Computed values

Experimentally, NbC (Fm-3m) has a work function of 4.02 eV (298 K). With PBE, we obtain for a NbC(101̄0) slab in P6₃/mmc, hexagonal (21.6-Å-thick slab) an electron work function of 3.53 eV.
Experiment gives NiSi2 (Fm-3m) a work function of 5.03 eV. With PBEsol, we obtain for the (100) surface of NiSi2 in I4/mcm (8.2 Å film) an electron work function of 4.94 eV.